DFT results

## KAsF4 in C2, no. 5, +1.5% biaxial strain in the (001) plane, other dimensions held
G0W0+BSE results
binding energy of the lowest direct exciton: 2.306 eV
energy of the lowest bright exciton: 6.291 eV
refractive index at 589 nm with excitons: 1.493

## M'-LuTaO4 in P2/c
HSE06+BSE results
remark: doubtful
binding energy of the lowest direct exciton: 1.271 eV
energy of the lowest bright exciton: 5.253 eV
refractive index at 589 nm with excitons: 2.136

## RbK2InCl4 in P2/m, no. 10
HSE06+BSE results
binding energy of the lowest direct exciton: 1.048 eV
energy of the lowest bright exciton: 3.335 eV
refractive index at 589 nm with excitons: 1.994

## Ba3Ti2SnO9 in P-3m1
HSE06+BSE results
binding energy of the lowest direct exciton: 0.598 eV
energy of the lowest bright exciton: 3.628 eV
refractive index at 589 nm with excitons: 2.456

## M'-YTaO4 in P2/c, -1.5% biaxial strain in the (010) plane, other dimensions held
HSE06+BSE results
binding energy of the lowest direct exciton: 1.087 eV
energy of the lowest bright exciton: 5.503 eV
refractive index at 589 nm with excitons: 2.193

## Rb2HgSe in Fm-3m, no. 225, on the lattice of Cs2HgSe
evGW0+BSE results
binding energy of the lowest direct exciton: 0.401 eV
energy of the lowest bright exciton: 2.563 eV

## zircon-type LuVO4 in I41/amd
HSE06+BSE results
remark: doubtful
binding energy of the lowest direct exciton: 1.288 eV
energy of the lowest bright exciton: 3.751 eV
refractive index at 589 nm with excitons: 2.157

## CsNCO in R3m
HSE06+BSE results
binding energy of the lowest direct exciton: 2.193 eV
energy of the lowest bright exciton: 3.583 eV
refractive index at 589 nm with excitons: 1.569

## MgTiO3 in R32, no. 155
HSE06+BSE results
binding energy of the lowest direct exciton: 0.749 eV
energy of the lowest bright exciton: 2.939 eV
refractive index at 589 nm with excitons: 2.573
experiment: MgTiO3 (geikielite (hexagonal), R-3): refractive index 2.19 (mean index)

## SrMoO4 in C2/c, no. 15
HSE06+BSE results
binding energy of the lowest direct exciton: 1.510 eV
energy of the lowest bright exciton: 3.448 eV
refractive index at 589 nm with excitons: 2.013
experiment: SrMoO4 (I41/a): refractive index 1.91 (at 589 nm)

## TiSiO4 in Pmc21, no. 26
G0W0+BSE results
binding energy of the lowest direct exciton: 0.871 eV
refractive index at 589 nm with excitons: 1.832

## KB3S5 in P1, no. 1, +2.4% uniaxial strain along [010], other dimensions held
G0W0+BSE results
binding energy of the lowest direct exciton: 1.052 eV
energy of the lowest bright exciton: 4.001 eV
refractive index at 589 nm with excitons: 2.086

## AlB2N3 in I-4m2, no. 119, at 6 GPa
G0W0+BSE results
binding energy of the lowest direct exciton: 0.304 eV
refractive index at 589 nm with excitons: 2.124

## delafossite CuAlO2 in R-3m, no. 166, +2% biaxial strain in the (10-10) plane
HSE06+BSE results
remark: doubtful: the reference from which the result counts may be unsound
binding energy of the lowest direct exciton: 0.741 eV

## A-La2O3, +1.6% biaxial strain in the (10-10) plane
HSE06+BSE results
remark: doubtful
binding energy of the lowest direct exciton: 0.503 eV
refractive index at 589 nm with excitons: 2.204
experiment: unstrained La2O3 (P-3m1): refractive index 2

## α-quartz SiO2 in P3221, no. 154, -1% biaxial strain in the (0001) plane
HSE06+BSE results
binding energy of the lowest direct exciton: 1.208 eV
refractive index at 589 nm with excitons: 1.645
experiment: unstrained SiO2 (quartz, P3121): refractive index 1.55 (average index); unstrained SiO2 (α-quartz, P3121): exciton binding energy 0.6 eV (single crystal, approximate, absorption edge minus first exciton peak)